Computed values

HSE06 run on MgPt2Ga (P4/mmm) (remark: doubtful) finished: mean Fermi velocity ⟨vF⟩ = 11.16 10⁵ m/s
SevenNet-l3i5 (machine-learned potential) run on PbTa2O6 (C2/m) finished: volume = 15.3 A^3/atom
r²SCAN run on Cu2 Se3 Sn1 Te1 Zn1 (Cm, No. 8), -2.4% biaxial strain parallel to (001) finished: calculated energy gap = 0.00 eV
BEEF-vdW run on CaNi3ZnAl (P2/m) finished: formation enthalpy = -0.36 eV per atom
MACE-MPA-0 (machine-learned potential) run on Li2 Na2 O4 Zr1 (C2/m, No. 12) finished: Hill shear modulus = 36.32 GPa, modulus of elasticity (Hill average) = 90.94 GPa, ν_VRH = 0.252, polycrystalline longitudinal sound velocity = 5.902 km/s, transverse sound velocity vt of the polycrystalline aggregate = 3.398 km/s, Debye temperature from elastic constants = 482.6 K
GGA-PBEsol run on Al1 Nb2 Sb3 (P-4m2, No. 115) (remark: doubtful) finished: ρab (phonon-limited, 300 K) = 32.86 uOhm cm, c-axis electron-phonon resistivity at 300 K = 46.26 uOhm cm, electron-phonon interaction constant lambda = 0.107, electron mean free path at 300 K = 15.95 nm
r²SCAN run on Cd1 Na2 S1 Te1 (P3m1, No. 156), under +3.38% shear between [1-100] and [0001] finished: calculated smallest direct gap = 1.875 eV
optB88-vdW run on NaHTe (P21/m) finished: minimum optical phonon frequency ω_min at the Γ point (imaginary modes negative) = -116.3 1/cm
WC run on I4 In1 Li1 Na2 (I4/mmm, No. 139) finished: Debye temperature from elastic constants = 148.9 K
WC run on Cr3 Mo1 Ru2 (R-3m, No. 166) (remark: doubtful: it includes the strain energy of another functional's geometry) finished: formation enthalpy = 0.15 eV per atom
GGA-PBEsol run on Mo6 Ta2 Ti1 (P-31m, No. 162) finished: Hill shear modulus = 91.61 GPa, modulus of elasticity (Hill average) = 244.2 GPa, elastic stiffness constant C11 = 368.6 GPa, elastic stiffness constant C12 = 168.8 GPa, elastic stiffness constant C13 = 200.9 GPa, elastic stiffness constant C33 = 316.8 GPa
r²SCAN run on La1 Pt1 Si1 Sn2 (I4mm, No. 107) (remark: without LO-TO splitting) finished: highest-frequency Γ mode without LO–TO splitting = 371 1/cm
MACE-MPA-0 (machine-learned potential) run on Ba1 Rb2 Sn2 Te4 (C2/m, No. 12), lattice fixed to that of Cs2BaSn2Te4 (remark: without LO-TO splitting) finished: highest-frequency Γ mode without LO–TO splitting = 155 1/cm
HSE06 run on Ir3 Ni2 Ru1 Sc6 (C2/m, No. 12) finished: volume = 16.2 A^3/atom
r²SCAN run on Ge1 Pt1 Zr1 (P6_3mc, No. 186) finished: average DOS within approximately ±0.2 eV of the Fermi level = 0.236 states/eV per atom, direction-averaged resistivity scaling figure of merit (ρ0λ) = 54.02 10⁻¹⁶ Ω m², in-plane ρλ product = 53.60 10⁻¹⁶ Ω m², c-axis resistivity scaling figure of merit (ρ0λ) = 54.88 10⁻¹⁶ Ω m²
rMS-RPBEl run on Al1 Ni2 Si2 (P-3m1, No. 164) finished: calculated energy gap = 0.00 eV
r²SCAN run on Au1 O1 S1 Y1 (R-3m, No. 166) finished: average DOS within approximately ±0.2 eV of the Fermi level = 0.157 states/eV per atom
LDA (VWN) run on Ba1 Ga1 Pt1 (P6_3/mmc, No. 194) (remark: doubtful) finished: average DOS within approximately ±0.2 eV of the Fermi level = 0.700 states/eV per atom
GGA-PBEsol run on C1 La2 N2 O2 (P-3m1, No. 164) (remark: doubtful: two programs disagree under PBEsol) finished: harmonic average of the effective mass of holes over crystal directions = 2.333 mₑ
GGA-PBEsol run on Ge1 Li2 Pb1 Se4 (I-42m, No. 121) finished: minimum optical phonon frequency ω_min at the Γ point (imaginary modes negative) = 16.61 1/cm, average high-frequency dielectric constant = 9.998, isotropically averaged refractive index n(λ → ∞) = 3.162, birefringence n∥ − n⊥ relative to the optic axis = 0.052
HSE06 run on Co1 Fe2 Ni3 (P2/m, No. 10) (remark: doubtful: the cell isn't fully relaxed) finished: volume = 11.6 A^3/atom
HSE06 run on Ge1 In2 S1 (I-42d, No. 122) finished: volume = 27.9 A^3/atom
LDA run on Al1 Ga2 N2 P1 (P3m1, No. 156), -2% biaxial strain parallel to (11-20) finished: average DOS within approximately ±0.2 eV of the Fermi level = 0.071 states/eV per atom
CHGNet 0.3.0 (machine-learned potential) run on Al3 In3 N1 P5 (P3m1, No. 156), under uniaxial strain of +1.5% in the [1-100] direction, other dimensions fixed (remark: without LO-TO splitting) finished: highest-frequency Γ mode without LO–TO splitting = 349 1/cm